Crystal & Symmetry & Method & Mean plasma frequency [eV] \\
\hline
ZrAg2 & I4/mmm & r²SCAN, from the Fermi surface & 2.97 \\
Li$_3$Ga$_3$Ge & P$\bar{4}$m2 & r²SCAN, from the Fermi surface & 1.73 \\
MgCu$_4$Sb$_2$ & P4/mmm & r²SCAN, from the Fermi surface & 2.97 \\
Be$_8$Si$_3$ & Ibam & r²SCAN, from the Fermi surface & 6.09 \\